Calculated properties

FeAl<sub>2</sub>O<sub>3</sub>(AsO<sub>4</sub>) in Cm, monoclinic; r2SCAN+U; theoretical density: 4.02 g/cc; E<sub>hull</sub> (compound itself excluded from the hull): 50 meV atom⁻¹
tavorite LiNi(SO<sub>4</sub>)F; r2SCAN+U; largest local moment: 1.73 μ_B; magnetization: 0.00 T; energetic preference for ferromagnetism over the lowest-lying alternative ordering: -7 meV per magnetic atom
Sr2CrOsO6 in R-3; PBE+U; formation energy: -2.4 eV per atom
VFe<sub>6</sub>Ge<sub>6</sub> in P6/mmm, hexagonal; DFT-PBE; largest local moment: 1.94 μ_B; magnetization: 0.00 T; absolute spin polarisation at the Fermi level: 0.0 %; energetic preference for ferromagnetism over the lowest-lying alternative ordering: -30 meV per magnetic atom
RbB3O5 in C2/c; r2SCAN+rVV10; theoretical density: 3.45 g/cc; cohesive energy: 6.39 eV per atom
Lu<sub>2</sub>Pt<sub>3</sub>Si in P-1, triclinic; DFT (r2SCAN); formation energy: -1.3 eV per atom
Na<sub>2</sub>MgH<sub>4</sub> in Pbam, orthorhombic; hybrid DFT (HSE06); calculated min. direct gap: 4.75 eV
monoclinic SrC<sub>2</sub>; DFT (r2SCAN); theoretical density: 3.21 g/cc; cohesive energy: 5.82 eV per atom; vs experiment: SrC2 (I4/mmm): density = 3.26 g/cm³ (X-ray density)
Ba<sub>2</sub>LuNbO<sub>6</sub> in P2<sub>1</sub>/c, monoclinic; DFT (r2SCAN); formation energy: -3.2 eV per atom
TlCaScF<sub>6</sub> in F-43m, cubic; r2SCAN0; formation energy: -3.8 eV per atom
LiCr2F6 in R3; DFT-PBE; net magnetic moment μ: 0.8 μB per atom
Cs<sub>4</sub>Pu<sub>3</sub>O<sub>12</sub> in I4/mmm, tetragonal; DFT (r2SCAN); largest local moment: 1.91 μ_B; magnetization: 0.00 T; energetic preference for ferromagnetism over the lowest-lying alternative ordering: -14 meV per magnetic atom
Rb3Y4Sb3S12 in P-1; hybrid DFT (HSE06); calculated min. direct gap: 2.49 eV
ordered Hg<sub>0.5</sub>Cd<sub>0.5</sub>Te in Pbam, orthorhombic; r2SCAN+rVV10; cell volume per atom: 34 A^3/atom
Sm3Rh in Pnma; DFT-PBE (remark: 4f moments left out); net magnetic moment μ: 0.0 μB per atom
TlMnCrF6 in F-43m; DFT-PBE; theoretical density: 5.14 g/cc; E<sub>hull</sub> (compound itself excluded from the hull): 16 meV atom⁻¹; cohesive energy: 4.25 eV per atom; vs experiment: TlMnCrF6 (cubic, Fd-3m): density = 5.03 g/cm³ (pycnometry)